Simulation summary

- BaCa in P4/nmm, (101) surface, 8.3 Å film: HISS E_vac − E_F 2.57 eV